DFT results

Ag4Ni2F9 [C2/c, no. 15]
functional: r²SCAN+U
average Bader charge of Ag: 0.91 e
average Bader charge of Ni: 1.49 e
average Bader charge of F: -0.74 e

CuCdF6 [R-3, no. 148]
functional: r²SCAN
average Bader charge of Cu: 1.84 e
average Bader charge of Cd: 1.62 e
average Bader charge of F: -0.58 e

Hf4SiN2 [Cmcm, no. 63]
functional: r²SCAN
average Bader charge of Hf: 1.49 e
average Bader charge of Si: -1.97 e
average Bader charge of N: -1.98 e

CsGd2CuSe3S [Cmcm, no. 63]
functional: r²SCAN+rVV10
average Bader charge of Cs: 0.77 e
average Bader charge of Gd: 1.86 e
average Bader charge of Cu: 0.40 e
average Bader charge of Se: -1.24 e
average Bader charge of S: -1.18 e

Mg2Rh4Zn3 [C2/m, no. 12]
functional: r²SCAN
average Bader charge of Mg: 1.60 e
average Bader charge of Rh: -0.95 e
average Bader charge of Zn: 0.21 e

Mg4AgGa3 [Pmma]
functional: r²SCAN
average Bader charge of Mg: 1.54 e
average Bader charge of Ag: -1.57 e
average Bader charge of Ga: -1.53 e

hcp metallic silver [P63/mmc, no. 194]
functional: r²SCAN
average Bader charge of Ag: 0.00 e

Ta14NbSn [Cmmm, no. 65]
functional: r²SCAN
average Bader charge of Ta: 0.05 e
average Bader charge of Nb: 0.17 e
average Bader charge of Sn: -0.88 e

Mg3Rh2Pd [Cmmm, no. 65]
functional: r²SCAN
average Bader charge of Mg: 1.58 e
average Bader charge of Rh: -1.67 e
average Bader charge of Pd: -1.42 e

K2TcI2Cl4 [C2/m, no. 12]
functional: r²SCAN+rVV10
average Bader charge of K: 0.87 e
average Bader charge of Tc: 1.49 e
average Bader charge of I: -0.41 e
average Bader charge of Cl: -0.61 e

ScCoSn [P4/nmm]
functional: r²SCAN
average Bader charge of Sc: 1.51 e
average Bader charge of Co: -0.64 e
average Bader charge of Sn: -0.87 e

MgGaBi [Pnma, no. 62]
functional: r²SCAN+rVV10
average Bader charge of Mg: 1.51 e
average Bader charge of Ga: -0.07 e
average Bader charge of Bi: -1.43 e

Bi(NO3)(SeO3) [C2/c, no. 15]
functional: r²SCAN+rVV10
average Bader charge of Bi: 2.12 e
average Bader charge of N: 0.89 e
average Bader charge of Se: 2.13 e
average Bader charge of O: -0.86 e

CsC3ON3 [P21/c, no. 14]
functional: r²SCAN
average Bader charge of Cs: 0.91 e
average Bader charge of C: 0.86 e
average Bader charge of O: -0.59 e
average Bader charge of N: -0.96 e

gamma-chlorpropamide (C10H13ClN2O3S)
functional: r²SCAN+rVV10
average Bader charge of C: 0.23 e
average Bader charge of H: 0.12 e
average Bader charge of O: -1.35 e
average Bader charge of N: -1.39 e
average Bader charge of S: 3.21 e
average Bader charge of Cl: -0.24 e

Sr4CaAu5 [P4/mmm, no. 123]
functional: r²SCAN
average Bader charge of Sr: 1.35 e
average Bader charge of Ca: 1.40 e
average Bader charge of Au: -1.36 e

CoPdIn2 [P4/mmm, no. 123]
functional: r²SCAN
average Bader charge of Co: -0.25 e
average Bader charge of Pd: -0.62 e
average Bader charge of In: 0.43 e

Mg2Ni2Al [C2/c]
functional: r²SCAN
average Bader charge of Mg: 1.56 e
average Bader charge of Ni: -2.13 e
average Bader charge of Al: 1.14 e

Fe2AlSi [P4/mmm, no. 123]
functional: r²SCAN
average Bader charge of Fe: -1.20 e
average Bader charge of Al: 2.07 e
average Bader charge of Si: 0.34 e

CdVCl4 [C2/m]
functional: r²SCAN+U+rVV10
average Bader charge of Cd: 1.20 e
average Bader charge of V: 1.45 e
average Bader charge of Cl: -0.66 e

NaUF5 [P21/c, no. 14]
functional: r²SCAN+U
average Bader charge of Na: 0.92 e
average Bader charge of U: 2.86 e
average Bader charge of F: -0.75 e

LiRhSn4 [I4/mcm]
functional: r²SCAN
average Bader charge of Li: 0.86 e
average Bader charge of Rh: -1.02 e
average Bader charge of Sn: 0.04 e

Li3Mg2RhO6 [C2/m, no. 12]
functional: r²SCAN
average Bader charge of Li: 0.90 e
average Bader charge of Mg: 1.74 e
average Bader charge of Rh: 1.75 e
average Bader charge of O: -1.32 e

iron metagermanate clinopyroxene
functional: r²SCAN+U
average Bader charge of Fe: 1.51 e
average Bader charge of Ge: 2.45 e
average Bader charge of O: -1.32 e

PrCo9Si4 [I4/mcm]
functional: r²SCAN
average Bader charge of Pr: 1.65 e
average Bader charge of Co: -0.23 e
average Bader charge of Si: 0.11 e

La3YFe4O12 [Pm, no. 6]
functional: r²SCAN+U
average Bader charge of La: 2.15 e
average Bader charge of Y: 2.25 e
average Bader charge of Fe: 1.88 e
average Bader charge of O: -1.35 e

Hf2NbSe6 [C2/m, no. 12]
functional: r²SCAN+rVV10
average Bader charge of Hf: 2.03 e
average Bader charge of Nb: 1.70 e
average Bader charge of Se: -0.96 e

AgBi [P21/m, no. 11]
functional: r²SCAN+rVV10
average Bader charge of Ag: -0.18 e
average Bader charge of Bi: 0.18 e

ScWN3 [R3c, no. 161]
functional: r²SCAN
average Bader charge of Sc: 2.00 e
average Bader charge of W: 2.62 e
average Bader charge of N: -1.54 e

InVSbO6 [C2/c, no. 15]
functional: r²SCAN+U
average Bader charge of In: 2.07 e
average Bader charge of V: 2.24 e
average Bader charge of Sb: 3.07 e
average Bader charge of O: -1.23 e

BaSn2S5 [Pccn, no. 56]
functional: r²SCAN+rVV10
average Bader charge of Ba: 1.54 e
average Bader charge of Sn: 1.64 e
average Bader charge of S: -0.96 e

3R-Lu2CCl2
functional: r²SCAN+rVV10
average Bader charge of Lu: 1.89 e
average Bader charge of C: -2.27 e
average Bader charge of Cl: -0.75 e